PbSO3 (P21/m) by r2SCAN → shortest center-to-vertex distance in the S coordination polyhedron 1.530 Å, longest S–neighbour distance in the first coordination sphere 1.538 Å